- hydroxylated α-cristobalite SiO2(101) (single silanols, 4.9 OH/nm²), reaction O-Zr(NEtMe)3* + N2H4 → O-Zr(NEtMe)2(NHNH2)* + HNEtMe (co-reactant's ligand exchange; following O-H* + Zr(NEtMe)4 → O-Zr(NEtMe)3* + HNEtMe; the grafted Zr is bonded to one O and one OH of the surface), simulation cell of area 1.63 nm²: transition-state theory on HSE06-D3(BJ)//r2SCAN+rVV10 (remark: r2SCAN+rVV10 missed its lab check on barriers; a barrierless path may exist; a higher saddle may lie on the way; a lower path may exist) log_10 k(100 °C) for barrier crossing by the adsorbed reactant (k in s⁻¹) 2.4, log_10 k(200 °C) for barrier crossing by the adsorbed reactant (k in s⁻¹) 4.5, log_10 k(300 °C) for barrier crossing by the adsorbed reactant (k in s⁻¹) 5.8, log_10 k(400 °C) for barrier crossing by the adsorbed reactant (k in s⁻¹) 6.8